Calculated properties

Within CHGNet 0.3.0 (machine-learned potential), HgGaSn$_2$O$_6$ (space group #146) (+3% isotropic strain within the (0001) plane) is found to have an E$_{strain}$ of 14.71 meV/atom and a mean biaxial stress (tension positive) of 6.117 GPa. NaLiAg$_2$In$_4$S$_8$ (space group #5) (+1.5% isotropic strain within the (001) plane) was studied in HSE06@PBE, where its computed band gap equals 2.2 eV. Within MACE-MPA-0 (machine-learned potential), Ti$_2$TaNbO$_8$ (space group #12) is found to have a K$_0$ of 196 GPa. Within MACE-MPA-0 (machine-learned potential), NaHF$_2$ (space group #166) (-3.6% axial strain in the [0001] direction) is found to have a lowest optical-branch frequency at the BZ center (negative for an imaginary mode) of 153.4 cm⁻¹. Na$_6$AsPO$_8$ (space group #195) (at p = 7.5 GPa) was studied in r2SCAN (remark: doubtful), where its m$_h$* (harmonic average over directions) equals 4.091 mₑ. Within LDA, MgZnO$_2$ (space group #156) (+2% isotropic strain within the (11$\bar{2}$0) plane) (remark: without LO-TO splitting) is found to have a maximum zone-center phonon frequency (no LO-TO splitting) of 564 cm⁻¹. YTlSSe (space group R3m) was studied in PBE, where its m$_h$* (harmonic average over directions) equals 0.312 mₑ. Within PBE0@PBE, Ca$_2$HfSnO$_6$ (space group #225) is found to have a computed band gap of 5.9 eV. MoCo$_3$ (space group #221) (in the NbCo$_3$ lattice) was studied in PBEsol, where its electronic DOS in a window of about ±0.2 eV centered on the Fermi energy equals 0.836 states/eV per atom, its Fermi-surface average of v$_F$ equals 2.363 10⁵ m/s, its spin polarisation near the Fermi level equals -8.26 %, its modulus of rigidity (Hill average) equals 140.8 GPa, its Hill-averaged Young's modulus equals 353.7 GPa and its elastic constant C$_{11}$ equals 382.5 GPa. Within PET-OMat-S (machine-learned potential), LiNbF$_3$ (space group #194) is found to have a modulus of rigidity (Hill average) of 12.31 GPa, a Hill-averaged Young's modulus of 33.78 GPa, an elastic constant C$_{11}$ of 56.01 GPa, an elastic constant C$_{12}$ of 35.11 GPa, an elastic constant C$_{13}$ of 28.84 GPa and an elastic constant C$_{33}$ of 110.0 GPa. Within PBEsol, TiNbS$_4$ (space group #65) is found to have a ΔH$_f$ of -1.1 eV atom⁻¹. stannite Cu2HgSiTe4 (space group I-42m) was studied in WC, where its K$_0$ equals 54 GPa.